vdW-DF-C09 gives CdMg2S4Zn [Cm, #8] an enthalpy of formation of -1.19 eV atom⁻¹.
DFT-PBEsol gives GaGeSb [P-3m1] an electronic density of states near the Fermi level (within about 0.2 eV) of 0.077 states/eV per atom, a polycrystalline shear modulus in the Voigt-Reuss-Hill approximation of 31.17 GPa, a VRH Young's modulus of 78.49 GPa, an elastic constant C11 of 97.14 GPa, an elastic constant C12 of 32.32 GPa and an elastic constant C13 of 30.35 GPa.
rSCAN gives CaIrTa [P4/nmm, #129] (remark: doubtful: it includes the strain energy of another functional's geometry) an enthalpy of formation of -0.51 eV atom⁻¹.
hybrid DFT (HSE06) predicts that Ba2Ga4Se3Te5 [Pm, #6] has a theoretical bandgap energy of 1.80 eV.